Computed values

When LaYScAlO6 (R3) (under biaxial strain of +1.6% in the (0001) plane, other dimensions fixed) is calculated with DFT-PBEsol, the average nearest-neighbor distance is 2.030 angstrom, the min. Al–1NN distance is 1.928 angstrom and the longest Al bond length in the first coordination shell is 1.949 angstrom. We ran DFT-PBEsol on AgCeCu2 (P63/mmc) (fixed MgCeCu2 cell) and found that its average nearest-neighbor distance is 2.706 angstrom and its average of the 6 shortest interatomic distances from the Ag site is 2.737 angstrom. When Ag3C (P6322) (fixed Pd3C cell) is calculated with DFT-r2SCAN, the average nearest-neighbor distance is 2.104 angstrom and the average of the 2 shortest interatomic distances from the Ag site is 2.104 angstrom. We ran DFT-PBEsol on AgSnZnMnSe4 (C2) (120-degree spiral spin configuration) and found that its average nearest-neighbor distance is 2.507 angstrom. When SrNi2O6 (P-31m) (on the lattice of SrPt2O6) is calculated with DFT-r2SCAN, the average nearest-neighbor distance is 1.991 angstrom and the average of the 6 shortest interatomic distances from the Ni site is 1.912 angstrom. We ran DFT-r2SCAN on TaIr5 (C2/m) (fixed TaPt5 cell) and found that its average nearest-neighbor distance is 2.757 angstrom and its average of the 12 shortest interatomic distances from the Ir site is 2.801 angstrom. We ran DFT-r2SCAN on Hg5SnSe5Te (Pmm2) (on the lattice of Hg5ZnSe5Te) and found that its average nearest-neighbor distance is 2.645 angstrom and its average of the 4 shortest interatomic distances from the Sn site is 2.903 angstrom. We ran DFT-PBEsol on Zr2N2O (Cmc21) (fixed Ti2N2O cell) and found that its average nearest-neighbor distance is 1.991 angstrom and its average of the 4 shortest interatomic distances from the Zr site is 2.074 angstrom. When Hf4AlC3 (P63/mmc) (fixed Hf4InC3 cell) is calculated with DFT-r2SCAN, the average nearest-neighbor distance is 2.369 angstrom and the average of the 12 shortest interatomic distances from the Al site is 3.192 angstrom. When Ba2TlPCl2 (P-6m2) (+4.5% biaxial strain in the (0001) plane, other dimensions held) is calculated with DFT-r2SCAN, the average nearest-neighbor distance is 3.308 angstrom, the min. Ba–1NN distance is 3.252 angstrom and the longest Ba bond length in the first coordination shell is 3.585 angstrom. We ran DFT-PBEsol on Cr4ZrSe8 (P-3m1) (fixed Cr4TiSe8 cell) and found that its average nearest-neighbor distance is 2.500 angstrom and its average of the 8 shortest interatomic distances from the Zr site is 2.711 angstrom. We ran DFT-r2SCAN on ordered Hf0.25Zr0.75CoPdIn (P-43m) (fixed HfZr3Co4Ni4In4 cell) and found that its average nearest-neighbor distance is 2.716 angstrom and its average of the 8 shortest interatomic distances from the Pd site is 2.724 angstrom.